| Crystal | Space group | Case | Theory | Remark | Surface formation energy [J/m^2] |
|---|---|---|---|---|---|
| antifluorite K2Po(111) | - | 9.6 Å thick film | WC | doubtful: it includes the strain energy of another functional's geometry | 0.13 |
| SrPd4Si2(001) | P4_2/mnm | 9.4 Å thick film | r2SCAN+SOC | doubtful: it includes the strain energy of another functional's geometry | 1.42 |
| BaPd2Ga(11-20) | R-3m | 8.8 Å thick film | optPBE-vdW | doubtful: it includes the strain energy of another functional's geometry | 0.84 |
| SrAg2SbAs(100) | P4/nmm | 4.6 Å thick film | GGA-PBEsol | - | 0.63 |
| ScSe(11-20) | P-6m2 | 9.0 Å thick film | rMS-RPBEl | doubtful: it includes the strain energy of another functional's geometry | 0.69 |
| Ca3Rh(100) | Pnma | 7.6 Å thick film | TM | doubtful: it includes the strain energy of another functional's geometry | 0.66 |
| In8Sn3(110) | C2/m | 13.0 Å thick film | HISS | doubtful: it includes the strain energy of another functional's geometry | 0.42 |
| CdHg4SeTe4 | Imm2 | (010) surface, 4.6 Å film | r²SCAN | - | 0.15 |
| Ti2FeIr(110) | P4/mmm | 8.4 Å thick film | r²SCAN | doubtful | 2.32 |
| CrFe3Ir4(100) | I4/mmm | 3.7 Å thick film | r²SCAN | doubtful: it includes the strain energy of another functional's geometry | 2.87 |
| In3GaP4 | I-42m | (100) surface, 5.8 Å film | GGA-PBEsol | - | 0.87 |
| Mn4FeAl5(110) | P4/mmm | 7.9 Å thick film | HSE | doubtful: it includes the strain energy of another functional's geometry | 1.23 |
| ordered Mg0.5Cd0.5Te(010) | C2/m | 4.2 Å thick film | r²SCAN | - | 0.29 |
| NaHgSe(010) | C2/m | 5.4 Å thick film | GGA-PBEsol | - | 0.22 |
| LaScIn(100) | P4/nmm | 9.4 Å thick film | r2SCAN+SOC | doubtful: the cells may differ in a second way, such as a distortion that only some of them made, so their differences needn't come from the stated change | 1.05 |
| MgSc6Ir5(001) | Immm | 13.7 Å thick film | SevenNet-0 (machine-learned potential) | - | 1.35 |